O_i point defect near the interface of a-HfO$_2$ on a-Al$_2$O$_3$, a-Al$_2$O$_3$, 4.9 Å from interface 1, bonding 2 Al + 1 O (charge 0) / 3 Al (charge -2), E$_F$ = E$_v$ of a-HfO$_2$, vs. the O$_2$ molecule / hybrid DFT (HSE06) (remark: one site in one model; the defect moves or rebonds away from this site; not converged with the cell's size; its depth differs with its charge; not checked against measurements) / formation energy (q = -1) 3.42 eV / formation energy (q = -2) 5.28 eV
N on O's site near the interface of amorphous HfO2 on amorphous InGaZn4O7, 2.8 Å into the amorphous HfO2 from interface 2, at a site bonded to 3 Hf + 1 Zn, Fermi level at the VBM of amorphous InGaZn4O7, against N2 molecules and O2 molecules / DFT (r2SCAN) (remark: one site in one model; not converged with the cell's size; not checked against measurements) / formation energy (q = 0) 5.00 eV / formation energy (q = -1) 5.97 eV
CH2 adsorbed on Rh(111) precovered with 1.9 (Cp) per nm², 1.57 nm² cell / optB88-vdW//rev-vdW-DF2 (remark: the same calculation in rev-vdW-DF2 missed its lab check on clean surfaces) / ΔE$_f$ [CH$_4$(g)/H$_2$(g) reference] 0.84 eV
interstitial H near the interface of amorphous La2O3 on amorphous HfO2, 6.3 Å into the amorphous La2O3 from interface 2, bonded to 1 O at charge +1, bonded to 4 La at charge -1, Fermi level at the VBM of amorphous La2O3, against H2 molecules / DFT (r2SCAN) (remark: one site in one model; not checked against measurements) / formation energy (q = +1) -2.47 eV
Ge vacancy near the SiO$_2$/strained Si$_{0.5}$Ge$_{0.5}$(001) interface (in-plane lattice parameter of Si), 2.0 Å into the Si$_{0.5}$Ge$_{0.5}$ from interface 2, site bonded to 1 Ge + 3 Si, E$_F$ at the Si$_{0.5}$Ge$_{0.5}$ VBM, vs. Ge / DFT (r2SCAN) (remark: one site in one model; the defect moves or rebonds away from this site; not converged with the cell's size; not checked against measurements) / formation energy (q = +1) 3.19 eV
C_i near the Al$_2$O$_3$/4H-SiC(0001) interface, 1.1 Å into the amorphous Al2O3 from interface 1, the Si face, (0001), of 4H-SiC against Al2O3, bonded to 1 Al + 2 O at charge +2, bonded to 3 Al + 1 O at charge -2, Fermi level at the VBM of 4H-SiC, against graphite / DFT (r2SCAN) (remark: one site in one model; its depth differs with its charge; not checked against measurements) / formation energy (q = -1) 6.45 eV
atomic C adsorbed on Ru/Si-terminated CsCl-type RuSi(110) precovered with 6.2 CO per nm², 0.97 nm² cell / r²SCAN+rVV10//rev-vdW-DF2 (remark: the same calculation in rev-vdW-DF2 missed its lab check on clean surfaces) / ΔE$_f$ [CH$_4$(g)/H$_2$(g) reference] 2.16 eV / shift in adsorption energy vs. the clean surface (positive if weaker) -0.14 eV
adsorbed SiClI on Sc–Si-terminated ScSi(010) (lattice constants ordered c < a < b) / rev-vdW-DF2 (remark: this method missed its lab check) / energy of formation from HCl(g), SiH$_4$(g), HI(g) and H$_2$(g) -3.25 eV
CH$_2$CHCCH$_2$ adsorbed on the Mo(110) surface precovered with 8.0 × 10^14 O atoms/cm², surface cell area 1.12 nm² / r²SCAN+rVV10//rev-vdW-DF2 (remark: the same calculation in rev-vdW-DF2 missed its lab check on clean surfaces; the layer rearranges into a higher form than its reference, and a lower one may exist) / ΔE$_f$ [CH$_4$(g)/H$_2$(g) reference] 3.32 eV / shift in adsorption energy vs. the clean surface (positive if weaker) 1.04 eV
H interstitial close to the Ge(001)/HfO$_2$ interface, 0.5 Å into the Ge from interface 2, the lower (001) face of Ge against HfO2, bonded to 1 O at charge +1, bonded to 1 O at charge -1, Fermi level at the VBM of Ge, against H2 molecules / hybrid DFT (HSE06) (remark: one site in one model; the H stays a proton, with its electrons on the stack's own atoms; its depth differs with its charge; not checked against measurements) / formation energy (q = -1) 0.19 eV
interstitial H atom close to the interface of HfO$_2$/SiO$_2$ with Si$_{0.75}$Ge$_{0.25}$(001) pseudomorphically strained to Si, 1.3 Å into the amorphous SiO2 from interface 1, the upper (001) face of Si0.75Ge0.25 against SiO2, bonded to 1 Si at charge +1, bonded to 1 Si at charge -1, Fermi level at the VBM of Si0.75Ge0.25, against H2 molecules / HISS (remark: one site in one model; its rebonding leaves an atom further out short of a bond; not converged with the cell's size; not checked against measurements) / formation energy (q = +1) 1.04 eV
CH$_3$O adsorbed on Ir(211) with a precoverage of 9.1 CO nm⁻², surface cell area 1.09 nm² / optB88-vdW//rev-vdW-DF2 (remark: the same calculation in rev-vdW-DF2 missed its lab check on clean surfaces) / formation energy (gas-phase references: CH$_4$, H$_2$O, H$_2$) 1.33 eV / shift in adsorption energy vs. the clean surface (positive if weaker) 1.15 eV
CH$_3$CH(CH$_3$)NCHCHNC(CH$_3$)CH$_3$ adsorbed on the (010) surface of NiSi with mixed Ni/Si termination (lattice parameters b < a < c) / rev-vdW-DF2 (remark: this method missed its lab check) / formation energy (gas-phase references: CH$_4$, NH$_3$, H$_2$) 5.29 eV
fluorine interstitial (F_i) in amorphous Ga-Zn oxide with Ga:Zn = 2:1, site where it relaxes to a fluoride ion in the -1 charge state, F coordinated to Zn (1.97 Å) and Ga (2.09 Å), Fermi level at the CBM, relative to ½F$_2$ / hybrid DFT (HSE06) (remark: a learned potential made the glass; not checked against measurements; one site in one model; includes a lasting rearrangement of the glass) / defect formation energy, q = -1 -3.53 eV
Cl on O's site in amorphous InGaZnO4 of low density (5.53 g/cm³), at an O site originally bonded to Ga at 1.81 Å, Ga at 1.90 Å, In at 2.14 Å, Fermi level at the conduction band minimum, against ½Cl2 and ½O2 / DFT (r2SCAN) (remark: a learned potential made the glass; not checked against measurements; one site in one model) / defect formation energy, q = +1 1.33 eV
CH$_3$C(O)CHC(CH$_2$)O adsorbate on Al/Cu-terminated θ-phase CuAl$_2$(101) / optB88-vdW//rev-vdW-DF2 (remark: the same calculation in rev-vdW-DF2 missed its lab check) / formation energy (gas-phase references: CH$_4$, H$_2$O, H$_2$) 3.48 eV
SiHI$_2$ on Co/Si-terminated CoSi(100) with 4.3 preadsorbed PF$_3$ per nm², surface cell area 1.17 nm² / r²SCAN+rVV10//rev-vdW-DF2 (remark: the same calculation in rev-vdW-DF2 missed its lab check on clean surfaces; the slab's lower magnetic state isn't used) / formation energy (gas-phase references: HI, SiH$_4$, H$_2$) -2.37 eV / shift in adsorption energy vs. the clean surface (positive if weaker) 1.76 eV
cyclo-CCH$_2$CHCHCH_ads at the Hf/N-terminated HfN(100) surface / RPBE//rev-vdW-DF2 (remark: the same calculation in rev-vdW-DF2 missed its lab check) / ΔE$_f$ [CH$_4$(g)/H$_2$(g) reference] 6.88 eV
N vacancy near the interface of SiO2 on Si3N4 (model 2), 0.4 Å from interface 2 in a-SiO$_2$, coordinated by 3 Si, E$_F$ at the a-Si$_3$N$_4$ VBM, chemical potential referenced to N$_2$ molecules / HISS (remark: one site in one model; the defect moves or rebonds away from this site; not checked against measurements) / formation energy (q = 0) 3.97 eV / formation energy (q = -1) 6.54 eV
interstitial H near the interfaces of Hf$_{0.5}$Zr$_{0.5}$O$_2$ on an interfacial SiO$_2$ layer on Si(001), 0.6 Å into the amorphous SiO2 from interface 2, the first interface of SiO2 with Hf0.5Zr0.5O2, bonded to 1 O at charge +1, bonded to 1 Hf at charge -1, Fermi level at the VBM of Si, against H2 molecules / hybrid DFT (HSE06) (remark: one site in one model; the H stays a proton, with its electrons on the stack's own atoms; not checked against measurements) / formation energy (q = 0) 1.05 eV
CH3N adsorbed on Al/Cu-terminated η2-CuAl(001) (axes b < c < a) / RPBE//rev-vdW-DF2 (remark: the same calculation in rev-vdW-DF2 missed its lab check) / formation energy (gas-phase references: CH$_4$, NH$_3$, H$_2$) 1.22 eV
CH3N(CH)CH2 adsorbed on Al-terminated NiAl(100) / RPBE//rev-vdW-DF2 (remark: the same calculation in rev-vdW-DF2 missed its lab check) / formation energy (gas-phase references: CH$_4$, NH$_3$, H$_2$) 3.05 eV
Si(CH$_3$)$_2$ on Pt(111) / rev-vdW-DF2 (remark: this method missed its lab check) / formation energy (gas-phase references: CH$_4$, SiH$_4$, H$_2$) -1.69 eV
hydrogen interstitial (H_i) in amorphous In-Sn oxide with In:Sn = 5:1, site mean, E$_F$ set to the CBM, μ = ½E(H$_2$) / HISS (remark: a learned potential made the glass; not checked against measurements) / defect formation energy, q = +1 -0.99 eV / energy of formation at charge -1, taking only the hydride form for charge -1 1.16 eV